{"compound": "Ga₁₁ScGe₆O₃₀", "space_group": "P1, triclinic", "method": "HSE06 hybrid DFT", "remark": "doubtful: it includes the strain energy of another functional's geometry", "ΔE_mix vs. C2/c Sc₂GeO₅ and C2/c Ga₂GeO₅ [meV atom⁻¹]": 8.241}